| Formula | Space group | Case | Functional | Remark | Result |
|---|---|---|---|---|---|
| hydroxylated rutile SnO2(110) slab, 4.7 terminal OH and 4.7 μ-OH per nm² | - | O atom (in CHO2; bonded to C, and to Sn of the surface) of the adsorbed product of the step OH* + HCOOH → O2CH* + H2O, adsorbate coverage of 0.78 per nm² | r2SCAN on r2SCAN+rVV10 geometries | the product may have lower forms | initial-state Bader charge of O (no core hole) -1.25 e; final-state partial charge on O from Bader analysis, including the charge of the core hole -0.73 e; Bader electrons gained by the adsorbate upon core-hole creation (overestimates the charge transfer) 0.23 |
| monoclinic HfO2 | P2_1/c, #14 | Ca-on-Hf substitution adjacent to a Zr-on-Hf substitution, charge -1, spin 1/2, about C1 symmetry, nucleus: Hf with 7 O at 2.03 to 2.27 Å, 3.99 Å from the atom with the most spin | DD-PBE0 on HSE06 geometries | this charge is never the stable one; the isotropic part lacks core polarization | A_iso(¹⁷⁷Hf) 8.25 MHz; ¹⁷⁷Hf dipolar HFC A_dip (A∥ = A_iso + 2A_dip) 3.48 MHz |
| ZrHfO4 | Pc, #7 | La-on-Zr substitution adjacent to a W-on-Hf substitution, polar orthorhombic phase, Hf and Zr in alternate (001) planes, charge -2, spin 3/2, about C1 symmetry, nucleus: Zr with 7 O at 2.05 to 2.22 Å, 3.48 Å from the atom with the most spin | HSE06 | - | Voronoi spin population of the atom 0.010 electrons; s-projected spin magnetization within the atom's PAW sphere 0.003 electrons; d-orbital spin population in the atom's PAW sphere 0.007 electrons |
| amorphous Ga-Zn mixed oxide with a molar Ga-to-Zn ratio of 2:1 | - | Ga atom (bonded to 4 O; 3.62 Å from the defect) at an O vacancy (charge 0; the missing O was bonded to 2 Ga and 1 Zn; nearest metals Ga at 1.6 Å, Zn at 1.8 Å, Ga at 2.3 Å, Ga at 2.5 Å and Zn at 3.4 Å) | r2SCAN | such values missed their lab check; a learned potential made the glass | ⁷¹Ga quadrupole coupling constant (C_Q) 21.2 MHz; asymmetry parameter of the nuclear quadrupole interaction 0.16 |
| clean Ir(111) | - | O atom (in C10H9Co2O4; bonded to C; O-C 1.14 Å; one of 2 alike) of reacted dicobalt hexacarbonyl tert-butylacetylene (split into C10H9Co2O4 (on Ir), 2 × CO (on Ir) and H (on Ir)), adsorbate coverage of 0.63 per nm² | RPBE ΔSCF on r2SCAN+rVV10 geometries | not checked against measurements; other products may be lower; a charge-transfer final state, so the main line may lie higher | ΔEB(O 1s) + Φ(adsorbate-free surface), relative to gaseous Co2(CO)6(HC≡CtBu), O bonded to C -1.73 eV |
| p(2×2) asymmetric-dimer phase of clean Si0.5Ge0.5(100) | - | C atom (bonded to 3 C) of intact adsorbed Ru(EtCp)2, adsorbate coverage of 0.82 per nm² | PBEsol ΔSCF on r2SCAN+rVV10 geometries | not checked against measurements; one random arrangement of the alloy; partly dissociated, with a bond stretched by over 18%; less sure, as electrons probably drifted into a level that the hole pulls down | core-level C 1s binding-energy shift (relative to C bonded to 3 C and Ru in gaseous Ru(EtCp)2) -0.94 eV |
| GaN | - | Fe-on-Ga substitution adjacent to a Sc-on-Ga substitution, charge +1, spin 2, about C1 symmetry, nucleus: Ga with 4 N at 1.93 to 1.99 Å, 3.19 Å from the atom with the most spin | HSE06 | the isotropic part lacks core polarization | ⁶⁹Ga isotropic hyperfine coupling 16.8 MHz; anisotropic part (A∥ − a_iso)/2 of the ⁶⁹Ga hyperfine interaction 1.43 MHz |
| Ti at the coincidence interface of Rh(111) with bcc Ta(110) | - | one solute atom per 0.75 nm², matched at 6:5 surface cells, rotated by 19.5°, Ta strained by -0.4% and -2.4% | RPBE | the same calculation in r2SCAN missed its lab check; an idealized interface, with no sites tried inside the Ta; the conductor would break within itself first | ΔW_sep per solute atom (Rice-Wang), solute on the Ta fracture surface, negative for embrittlement 2.86 eV |
| gas-phase dissociative ionization e⁻ + BCl3(PMe3) → BCl3 + PMe3⁺ + 2 e⁻ | - | - | CCSD(T)//ωB97X-D3(BJ) | not checked against measurements | thermochemical threshold at 0 K 9.13 eV |
| antipolar orthorhombic (Pbca) ZrO2 with N on 3.12% of the anion sites and H on 3.12% of the anion sites | - | supercell of Zr32O60N2H2, σij = 0 for all components | HSE06 on r2SCAN+rVV10 geometries | not checked against measurements | theoretical E_gap (counting any defect levels) 4.68 eV |
| near-interface In_Si in an a-SiO2/a-InGaZnO4 stack | - | layer: amorphous SiO2, distance from interface 2: 2.1 Å, bonded atoms: 4 O | HSE06 | one site in one model; includes a wider rearrangement of the stack; involves a charge at which the stack's own anions bond to each other; not converged with the cell's size; this method missed its lab check | +1/-1 trap level above the valence band edge of amorphous InGaZnO4 1.16 eV; separation between the amorphous InGaZnO4 conduction-band edge and the +1/-1 trap level, EC − Et 1.46 eV; +1/-1 trap level above the valence band edge of amorphous SiO2 2.18 eV; separation between the amorphous SiO2 conduction-band edge and the +1/-1 trap level, EC − Et 5.29 eV |
| N vacancy plus O close to the interface between SiO2 and the (1-100) face of GaN | - | 0.5 Å from interface 1 on the GaN side | HISS | one site in one model; the same calculation in HSE06 missed its lab check | defect transition level (+1/-1) above EV of GaN 3.36 eV |